Computed values

Formula & Space group & Functional & Re(ε) at 633 nm & Imaginary permittivity ε″ at 633 nm \\
\hline
Ca2Au3InGe4 & No. 115 & r2SCAN & 2.7 & 21 \\